{"formula": "ε-Cu3Sn", "sg": "No. 59", "case": "(100) surface plane, 8.5 Å thick film", "xc": "PBEsol", "γ_surf [J/m2]": 1.08}
{"formula": "θ-Al2Cu", "sg": "No. 140", "case": "Cu-site Ag, on 1 of 8 sublattice sites", "xc": "PBEsol", "DOS within ~0.4 eV of E_F [states/eV per atom]": 0.348}
{"formula": "Ge3Si3N8", "sg": "No. 6", "case": "neutral vacant Si site (site 3 of 3), 28 atoms per supercell, pure elements as reference", "xc": "PBE", "remark": "doubtful: it includes the strain energy of another functional's geometry", "E_form [eV]": 10.72}
{"formula": "ThPt2Si2", "sg": "No. 129", "xc": "r2SCAN", "V/N [Å^3/atom]": 17.9}
{"formula": "B2NP", "sg": "No. 160", "xc": "PBEsol", "remark": "doubtful: the gap is so narrow that the bands may be crossed or inverted", "calculated band gap E_g [eV]": 0.08}
{"formula": "In3AlGa2S3Se3", "case": "sheet", "xc": "PBEsol", "calculated band gap E_g [eV]": 2.04}
{"formula": "face-centered tetragonal In", "case": "(101) surface plane, 16.6 Å thick film", "xc": "PBE", "DOS within ~0.2 eV of E_F [states/eV per atom]": 0.507}
{"formula": "Nb2AlC MAX phase", "case": "Al-site Ga, x_Ga = 25%", "xc": "PBE", "cell parameter a [Å]": 3.121, "c-axis length [Å]": 13.85, "mean distance between the dopant and its 12 nearest neighbours [Å]": 2.983, "lattice volume change on a per-atom basis [%]": 0.032}